First-principles data

Crystal	Symmetry	Method	Shortest interatomic distance involving Zr [angstrom]
NaLaZr2O6	C2/c	HSE	1.916